| compound | space group | case | method | remark | result | observed |
|---|---|---|---|---|---|---|
| TaIrRh | P6_3/mmc | neutral iridium vacancy, simulation box of 36 atoms | r²SCAN | - | electronic DOS in a window of about ±0.4 eV centered on the Fermi energy 0.544 states/eV per atom | - |
| In2GaN3 | C2221 | neutral Ga interstitial, 24-atom cell, from the pure elements | HSE | doubtful: it includes the strain energy of another functional's geometry | E_f 6.24 eV | - |
| Hf2TaS3Se3 | R3 | - | HSE06+D3(BJ) | - | calculated band gap E_g 0.00 eV | - |
| AgSO4 | I-4 | (100) surface, 11.7 Å film | GGA-PBEsol | - | electronic DOS in a window of about ±0.2 eV centered on the Fermi energy 0.590 states/eV per atom | - |
| SrAg6As2 | P4/mmm | - | r²SCAN | - | electronic DOS in a window of about ±0.4 eV centered on the Fermi energy 0.294 states/eV per atom | - |
| Cs2CaCd2Te4 | C2/m | neutral native cadmium interstitial, 36-atom supercell, referenced to the pure elements | LDA | doubtful: it includes the strain energy of another functional's geometry | E_f 1.02 eV | - |
| cubic CaF2 | - | niobium dopant on a calcium site, Nb doping level: 12.5% | DSH | - | calculated largest energy gap near the Fermi level 7.563 eV | undoped CaF2 (Fm-3m): band gap = 12.0 eV (approximate value) |
| Hf2TaSe3Te3 | Cm | sheet, 1 layer thick | r²SCAN+D3(BJ) | - | cleavage energy 0.36 J/m^2 | - |
| Sc4RuCo | I422 | (100) surface, 12.5 Å film | N12 | - | electronic DOS in a window of about ±0.2 eV centered on the Fermi energy 0.895 states/eV per atom | - |
| BaLaNO(11-20) slab | R3m | 5.7 Å thick film | r²SCAN+rVV10 | - | conduction band minimum below the vacuum level 1.33 eV | - |
| Ti2Si | P-62m | - | r²SCAN | - | cell length a 6.860 Å; cell length c 3.459 Å; crystallographic density D_x 4.376 g/cm3; ⟨d_NN⟩ 2.579 Å; minimum distance between any two atoms 2.477 Å | - |
| CsVMo2O8 | P-3 | tungsten dopant on a molybdenum site, 1 of 6 replaced | rMS-RPBEl | doubtful: it includes the strain energy of another functional's geometry | energy of substitution -0.45 eV | - |
| Hf2O(001) slab | Pnnm | 7.9 Å thick film | HSE | doubtful: it includes the strain energy of another functional's geometry | γ_surf 2.02 J/m^2 | - |
| Cu2InSe2S(010) slab | Cc | 17.6 Å thick film | HSE12s | - | calculated band gap E_g 0.00 eV | - |
| Ti2Pd2GaBi | I-42d | neutral titanium-on-bismuth antisite defect, 24-atom supercell, referenced to the pure elements | r²SCAN+D3(BJ) | - | E_f 2.16 eV | - |
| V6CrMo4In | Imm2 | - | SevenNet-l3i5 (machine-learned potential) | - | average volume per atom 14.6 A^3/atom | - |
| Sr2ScSbO6 | - | (010) film, approximately 11 Å thick, with Se on the outermost O sites | HSE | - | calculated lowest direct bandgap 1.545 eV | - |
| Sc5P4Se | I4/m | - | PET-OMat-S (machine-learned potential) | - | C44 45.86 GPa; max. Γ phonon freq. (computed cell) 331.6 cm^-1; isotropic Poisson ratio (VRH) 0.233; polycrystalline longitudinal sound velocity 6.866 km s⁻¹; transverse wave speed c_T in a polycrystalline solid 4.050 km s⁻¹; θ_D^el 499.6 K | - |
| BiSb3Se4Te2 | Cm | sheet, 2L | r²SCAN+D3(BJ) | - | ⟨d_NN⟩ 2.822 Å; thickness between the outermost atoms 17.22 Å; average interlayer spacing 9.986 Å | - |
| NaGeP(10-10) slab | P6_3mc | 12.5 Å thick film | LDA | - | conduction band minimum below the vacuum level 3.77 eV | - |
| CaZn3Al(100) slab | I4mm | 6.2 Å thick film | SOGGA | - | calculated band gap E_g 0.00 eV | - |
| SnMoTe4 | P-6m2 | neutral tellurium vacancy (next to 3 Mo), simulation box of 24 atoms | rVV10 | - | electronic DOS in a window of about ±0.4 eV centered on the Fermi energy 0.616 states/eV per atom | - |
| Ni6In2C | Fm-3m | - | r²SCAN | - | electronic DOS in a window of about ±0.2 eV centered on the Fermi energy 0.634 states/eV per atom | - |
| TaWS3Se | - | nitrogen dopant on a sulfur site (site 1 of 3) in a sheet, 1 of 18 replaced | GGA-PBEsol | doubtful | E_vac − E_F 5.57 eV | - |